{"compound": "ordered PtSi0.5Ge1.5", "space_group": "P3m1", "method": "MS0", "mean atomic volume [Å^3/atom]": 21.0}
{"compound": "Cs2ZrBrCl5", "space_group": "Cm", "method": "r2SCAN", "remark": "doubtful", "orientationally averaged effective hole mass (harmonic average) [m_0]": 2.851}
{"compound": "InAl3SbAs3", "space_group": "P3m1", "system": "-3% biaxial strain in the (10-10) plane", "method": "r2SCAN+SOC", "mean atomic volume [Å^3/atom]": 24.8}
{"compound": "HgAg2SiS2Se2", "space_group": "C2", "method": "PET-OMat-S (machine-learned potential)", "G_VRH [GPa]": 16.15, "VRH Young's modulus [GPa]": 43.15, "Poisson's ratio (Hill)": 0.336, "isotropic aggregate V_P [km s⁻¹]": 3.415, "isotropic aggregate V_S [km s⁻¹]": 1.697, "θ_D from the mean sound velocity [K]": 194.8}
{"compound": "LaAgIn3", "space_group": "I4mm", "method": "r2SCAN", "ΔH_f [eV atom⁻¹]": -0.47}
{"compound": "RuTaAs", "space_group": "F-43m", "method": "PET-OMat-S (machine-learned potential)", "minimum optical phonon frequency ω_min at the Γ point (imaginary modes negative) [1/cm]": 164.1, "directionally averaged lattice thermal conductivity κ_L at 300 K [W/m-K]": 19.16, "average lattice thermal conductivity of the isotopically pure crystal at 300 K [W/m-K]": 19.42}
{"compound": "Cu2Fe2Co", "space_group": "P2/m", "method": "HSE06", "ΔH_f [eV atom⁻¹]": 0.02}
{"compound": "ordered Cs1.5Rb0.5SbF5", "space_group": "Amm2", "method": "PBEsol", "average ε_∞": 2.503, "static refractive index n(0) averaged over directions": 1.582}
{"compound": "GaAlNP", "space_group": "R3m", "system": "-1% biaxial strain in the (0001) plane", "method": "HSE06", "computed bandgap energy [eV]": 0.00}
{"compound": "MnFe", "space_group": "Cmmm", "method": "PET-OMat-S (machine-learned potential)", "minimum optical phonon frequency ω_min at the Γ point (imaginary modes negative) [1/cm]": 177.0}
{"compound": "Pb3TeO4I2", "space_group": "Amm2", "method": "HSE06", "computed min. direct gap [eV]": 2.964}
{"compound": "NaIBr2", "space_group": "P6_3/mmc", "method": "PBEsol", "electron band mass [m_0]": 0.40}